When the second intermediate in the aqueous cleavage of the Si-Si bond of Si(OH)-Si across the dimer of a nine-atom cage cut from Si(100) and capped with H (a cluster model of silicon) by F⁻ (3 further explicit waters, etchant at 1 mol/L, associative path; at this point: with the bond broken and a new group on the center) is calculated with ωB97M-V/SMD//B3LYP-D4, the intrinsic atomic orbital charge on the central Si is 1.12 e, the intrinsic atomic orbital charge on the leaving Si is -0.42 e and the Si-F Wiberg bond order (new bond) is 0.59.
When the gas-phase reaction Ga(acac)3 + NH3 → Ga(NH2)(acac)2 + Hacac (acac: acetylacetonato) is calculated with PBE0-D3(BJ) (remark: not checked against measurements), the reaction enthalpy at 298 K is 79.3 kJ/mol and the reaction entropy at 298 K and 1 bar is 67 J/(mol K).
When the reaction Si-C + NH3 → Si-NH2 + H-C of one molecule with one Si-C bond in OSG network (SiCOH) of composition Si$_{32}$C$_{16}$O$_{48}$H$_{32}$ whose bridging units are 25% CH$_{2}$ (at the transition state for a single 1.86 Å bond selected for its low TS energy, attacked Si coordinated by 2 O and 2 C, leaving C by 2 H and 2 Si at 105°, 106° and 126° to that bond) is calculated with r2SCAN+rVV10 (remark: the glass is a bond-switching model), the imaginary wavenumber with the rest of the glass held still is 497 cm-1, the distance from the attacked Si to the leaving C is 2.72 Å, the distance from the attacked Si to the molecule's N is 1.82 Å, the distance from the molecule's N to the transferred H is 1.10 Å and the distance from the leaving C to the transferred H is 1.74 Å.
We ran ωB97M(2) with measured sublimation enthalpies and rev-vdW-DF2's formation energy of the solid on the reaction 5 Nb(CH3)3Cl2(g) + 3 SiCl4(g) + 37/2 H2(g) → Nb5Si3(s) + 15 CH4(g) + 22 HCl(g) (remark: the same calculation in ωB97M-V missed its lab check) and found that its reaction enthalpy at 298 K is -5.40 eV.
We ran PBEsol ΔSCF on r2SCAN+rVV10 geometries on a Cl atom (bonded to 3 Rh of the surface; one of 2 alike) of the adsorbed product of the step MoO2Cl* → MoO2* + Cl* (earlier: MoO2Cl2 dissociates at its bond to Cl) on bare Rh(111) slab (surface coverage 1.01 nm⁻²) (remark: its lab check passed, but had no case like this; the product may have lower forms) and found that its core-level Cl 2p3/2 binding energy (from the Fermi level, calibrated to one measured line) is 198.68 eV.
We ran RPBE on rescaled r2SCAN geometries on a free-standing (110) slab, 1.14 nm thick, of copper (Fm$\bar{3}$m, No. 225) (9 monolayers, 300 K, transport along [1$\bar{1}$0]) (remark: not checked against measurements) and found that its ballistic conductance per width (Fermi level shifted by -0.2 eV) is 16.9 G₀/nm, its ballistic conductance per width (Fermi level shifted by -0.1 eV) is 17.2 G₀/nm, its ballistic conductance per width (Fermi level shifted by +0.1 eV) is 17.2 G₀/nm and its ballistic conductance per width (Fermi level shifted by +0.2 eV) is 17.2 G₀/nm.
We ran r2SCAN molecular dynamics on the recoil ejection of Hf from the surface of fluorinated monoclinic HfO2(001), with 7.6 bridging F per nm² (kick along the outward normal to the Hf atom, which has 4 Hf-O and 2 Hf-F bonds to the surface and lies 1.13 Å below the highest atom, 1.06 nm² cell at 0 K) (remark: not checked against measurements) and found that its outward kinetic energy left to the HfF2O once it has escaped (estimated after a recoil of 21.52 eV) is 7.04 eV and its outward kinetic energy left to the HfF2O once it has escaped (estimated after a recoil of 35.87 eV) is 19.55 eV.
We ran transition-state theory on optB88-vdW//r2SCAN+rVV10 on the reaction [S]* + MoO2Cl2 → Cl* + [S]MoO2Cl* at a full inhibitor layer of hexanethiol (bound by HexSH → C6H13* + S* + ½ H2; 2.6 per nm²) on Mo(110) (clean surface) (1.54 nm² surface unit cell, gas-phase pressure of 10 Pa) (remark: not checked against measurements; from a constrained structure, not a true saddle; with estimated vibrations) and found that its log10 of the rate constant of the reaction from the adsorbed state in s⁻¹ (400 °C) is 10.0.
When a Ga atom (bonded to 5 O at 1.84 to 2.19 Å) in non-crystalline In–Ga–Zn oxide with [In]:[Ga]:[Zn] = 1:1:2 (defect-free quenched configuration #3) is calculated with HSE06 on r2SCAN geometries (remark: such values missed their lab check; a learned potential made the glass), the quadrupole coupling C_Q of ⁷¹Ga is -20.9 MHz.
When charge-compensated Gd-doped tetragonal Hf$_{0.5}$Zr$_{0.5}$O$_{2}$ (P42/nmc) with Gd on 6.25% of cation sites and vacancies on 1.56% of O sites (epitaxially strained to the (001) plane of the polar phase at -3% biaxial strain, in its own lowest-energy orientation, single Hf$_{15}$Zr$_{15}$Gd$_{2}$O$_{63}$ SQS) is calculated with r2SCAN+rVV10, the mean Born effective charge of Gd is 4.05 e, the mean Born effective charge of Hf is 5.26 e, the mean Born effective charge of Zr is 5.42 e and the mean Born effective charge of O is -2.67 e.
We ran rev-vdW-DF2 on the Si$_{2}$Cl$_{6}$/TiSi(210) adsorption system (Si-terminated surface, crystal axes chosen so that b < c < a) and found that its shortest bond from adsorbate Cl to surface Ti is 2.63 Å, its longest Cl-Si bond length within the adsorbate is 2.11 Å and its Si-Si bond length within the adsorbate is 2.37 Å.
When a H interstitial defect paired with a substitutional Sn atom (H$_{i}$–Sn$_{Ge}$) in diamond-cubic germanium (total spin moment of 0 μB in the +1 charge state and 1 μB in the 0 charge state, with a metastable structure in the +1 charge state) is calculated with DD-r2SCAN (remark: one charge is never the lowest (negative U); the pair isn't bound at some charges; one charge would lose its carrier to a band; the carrier changes its orbital on the way; such barriers missed their lab check, and real ones can be far lower), the classical capture barrier from the configuration-coordinate curves (hole capture at charge 0) is 0.14 eV and the Marcus capture barrier (hole capture at charge 0) is 0.16 eV.